First-principles data

Within r2SCAN on HSE06 geometries, the F_i-C_Si complex in c-silicon (charge 0, spin 1/2, about Cs symmetry, nucleus: Si with 4 Si at 2.33 to 2.39 Å, 2.39 Å from the atom with the most spin, mean of 2 alike) (remark: this charge is never the stable one; probably depends on the cell's size; the isotropic part lacks core polarization) is found to have a ²⁹Si a_iso of -51.3 MHz and an anisotropic ²⁹Si hyperfine constant b (A∥ = a + 2b) of -2.64 MHz.